Calculations on N_P in ordered In0.25Al0.75P (space group P-43m, no. 215) (chemically ordered alloy) with DD-RSH-CAM yield a distance from the N atom to its nearest neighbour, Al (charge 0) of 1.98 Å and a displacement of the N atom from the lattice site (charge 0) of 0.05 Å.